DFT results

At the r²SCAN level, Zn$_{2}$Pt$_{2}$Mg$_{3}$ (C2/m) (remark: elastically unstable) shows a C11 of 205 GPa, a C12 of 89.0 GPa, a C13 of 49.9 GPa, a C22 of 205 GPa, a C23 of 49.8 GPa and a C33 of 148 GPa.
At the r²SCAN level, V2O3(SeO4)2 (C2/c) shows a C11 of 112 GPa, a C12 of 41.4 GPa, a C13 of 13.2 GPa, a C22 of 90.0 GPa, a C23 of 16.6 GPa and a C33 of 40.4 GPa.
At the r²SCAN level, IrCuCa$_{2}$O$_{6}$ (P-1) shows a C44 of 49.2 GPa, a C55 of 52.6 GPa, a C66 of 78.5 GPa, a C14 of -14.9 GPa, a C15 of 18.3 GPa and a C16 of -10.7 GPa.
According to r²SCAN, Fe$_{3}$Ta$_{4}$ (P6/mmm) has a C11 of 377 GPa, a C12 of 128 GPa, a C13 of 99.2 GPa, a C33 of 385 GPa and a C44 of 77.0 GPa.
At the r²SCAN level, SrMgAg2Ge (Imm2) shows a C44 of 24.1 GPa, a C55 of 20.2 GPa and a C66 of 16.7 GPa.
According to r²SCAN, CuCdAsO$_{5}$H (Pnma) has a C44 of 36.8 GPa, a C55 of 34.7 GPa and a C66 of 29.2 GPa.
At the r²SCAN level, BiSc$_{4}$SbSe$_{2}$ (P2/m) shows a C44 of 61.4 GPa, a C55 of 60.7 GPa, a C66 of 45.4 GPa, a C15 of -17.1 GPa, a C25 of 17.6 GPa and a C35 of 0.3 GPa.
At the r²SCAN level, Mo$_{2}$P$_{3}$ (P-6m2) shows a C11 of 266 GPa, a C12 of 88.8 GPa, a C13 of 130 GPa, a C33 of 471 GPa and a C44 of 112 GPa.
According to r²SCAN, GaNb$_{4}$GeC$_{2}$ (P-6m2) has a C11 of 295 GPa, a C12 of 118 GPa, a C13 of 164 GPa, a C33 of 272 GPa and a C44 of 156 GPa.
According to r²SCAN, CaNi4Ga8 (I4/mmm) has a C11 of 226 GPa, a C12 of 80.4 GPa, a C13 of 65.4 GPa, a C33 of 218 GPa, a C44 of 62.3 GPa and a C66 of 61.2 GPa.
At the r²SCAN level, copper germanium sulfide (Imm2) shows a C44 of 51.9 GPa, a C55 of 50.1 GPa and a C66 of 23.2 GPa.
At the r²SCAN level, In$_{2}$Mg$_{6}$Sr (P4/mmm) shows a C11 of 69.2 GPa, a C12 of 13.3 GPa, a C13 of 32.6 GPa, a C33 of 51.7 GPa, a C44 of 29.3 GPa and a C66 of 22.4 GPa.
According to r²SCAN+rVV10, ZrLi$_{2}$Rb$_{2}$Te$_{4}$ (C222) has a C44 of 7.2 GPa, a C55 of 9.4 GPa and a C66 of 7.9 GPa.
According to r²SCAN, Ru$_{5}$FeZr$_{6}$ (Immm) has a C11 of 282 GPa, a C12 of 106 GPa, a C13 of 156 GPa, a C22 of 343 GPa, a C23 of 104 GPa and a C33 of 282 GPa.
According to r²SCAN, Rh$_{2}$PdTe$_{4}$ (C2/m) has a C44 of 33.8 GPa, a C55 of 33.0 GPa, a C66 of 27.1 GPa, a C15 of -11.4 GPa, a C25 of -0.1 GPa and a C35 of -4.4 GPa.
According to r²SCAN, ε-indium(III) sulfide has a C11 of 132 GPa, a C12 of 74.1 GPa, a C13 of 54.7 GPa, a C33 of 121 GPa, a C44 of 22.5 GPa and a C14 of 1.2 GPa.
According to r²SCAN, Zn$_{2}$SrF$_{7}$ (Cmmm) (remark: elastically unstable) has a C44 of 33.9 GPa, a C55 of 18.2 GPa and a C66 of -8.5 GPa.
At the r²SCAN level, AuFe$_{3}$N (Pm-3m) shows a C11 of 344 GPa, a C12 of 128 GPa and a C44 of 76.9 GPa.
At the r²SCAN level, Sr$_{2}$Ba (Immm) shows a C11 of 23.2 GPa, a C12 of 8.2 GPa, a C13 of -0.8 GPa, a C22 of 13.9 GPa, a C23 of 9.4 GPa and a C33 of 22.4 GPa.
At the r²SCAN level, GaV$_{6}$Si (Amm2) shows a C44 of 88.8 GPa, a C55 of 64.9 GPa and a C66 of 114 GPa.
According to r²SCAN, InAu$_{6}$Sc (C2/m) has a C11 of 180 GPa, a C12 of 119 GPa, a C13 of 103 GPa, a C22 of 155 GPa, a C23 of 118 GPa and a C33 of 152 GPa.
At the r²SCAN level, strontium magnesium pyrophosphate (P2$_{1}$/c) shows a C46 of -9.7 GPa.
According to r²SCAN+rVV10, RbC$_{2}$N$_{2}$I$_{3}$ (Pmmn) has a C44 of 7.6 GPa, a C55 of 1.6 GPa and a C66 of 3.1 GPa.
According to r²SCAN, Ga$_{6}$CuRu$_{5}$ (Immm) has a C11 of 344 GPa, a C12 of 154 GPa, a C13 of 131 GPa, a C22 of 304 GPa, a C23 of 156 GPa and a C33 of 337 GPa.
According to r²SCAN, O3-ScNaO$_{2}$ has a C11 of 288 GPa, a C12 of 72.1 GPa, a C13 of 41.2 GPa, a C33 of 182 GPa, a C44 of 55.2 GPa and a C14 of -1.4 GPa.
At the r²SCAN level, Rh$_{5}$Ni$_{2}$Fe (I4/mmm) shows a C11 of 341 GPa, a C12 of 197 GPa, a C13 of 184 GPa, a C33 of 324 GPa, a C44 of 152 GPa and a C66 of 152 GPa.
According to r²SCAN+rVV10, CaFe(NO)(CN)$_{5}$·4H$_{2}$O (P-1) has a C11 of 30.6 GPa, a C12 of 21.3 GPa, a C13 of 10.0 GPa, a C22 of 52.3 GPa, a C23 of 8.7 GPa and a C33 of 28.0 GPa.
At the r²SCAN level, Au$_{3}$Pd$_{2}$Y (Imm2) shows a C11 of 227 GPa, a C12 of 91.1 GPa, a C13 of 122 GPa, a C22 of 196 GPa, a C23 of 116 GPa and a C33 of 185 GPa.
According to r²SCAN+rVV10, C15H6CuN7S (Pmn21) has a C11 of 20.6 GPa, a C12 of 9.8 GPa, a C13 of 12.4 GPa, a C22 of 43.1 GPa, a C23 of 17.3 GPa and a C33 of 19.7 GPa.
At the r²SCAN level, Ba7Sn(BO3)6 (R-3) shows a C11 of 97.7 GPa, a C12 of 36.6 GPa, a C13 of 57.1 GPa, a C33 of 141 GPa, a C44 of 31.6 GPa and a C14 of -2.7 GPa.
According to r²SCAN, Mn$_{2}$NiAg$_{2}$S$_{6}$ (C2/m) has a C46 of 1.9 GPa.
At the r²SCAN level, InCrTi$_{2}$ (P4/mmm) shows a C11 of 218 GPa, a C12 of 63.8 GPa, a C13 of 92.3 GPa, a C33 of 168 GPa, a C44 of 71.7 GPa and a C66 of 81.0 GPa.